| compound | space group | method | density [g/cm³] | cohesive energy [eV/atom] |
|---|---|---|---|---|
| Li2TiTeO6 | Pnn2, orthorhombic | r2SCAN | 4.53 | 4.90 |